Calculations on Ge3Si in P3m1 with PBEsol yield a volume of 22.0 Å³ per atom.
With HSE06+D3(BJ), we obtain for rhombohedral molybdenum disulfide (under uniaxial strain of +3% in the [0001] direction) a theoretical smallest direct gap of 2.196 eV.
Calculations on cubic antiperovskite Sr3GeO in Pm-3m with r²SCAN yield a formation energy of -1.59 eV per atom.
Calculations on PtAgBi2 in P-3m1 with r2SCAN+rVV10 yield a volume of 24.1 Å³ per atom.
Calculations on AuRb₃I₂ in Immm with PBEsol yield a mean electron effective mass of 0.70 electron masses.
With r2SCAN+D3(BJ)-ATM, we obtain for cesium tellurate (Cs₂TeO₄) in I4̄2m (remark: doubtful) a hole mass (harmonic mean over directions) of 7.566 m_e.
Calculations on Sr₂SH₂ in I4/mmm with r²SCAN yield a mean electron effective mass of 0.50 electron masses.
With SOGGA, we obtain for Ga₂Ag₂La in I4/mmm a formation energy of -0.45 eV per atom.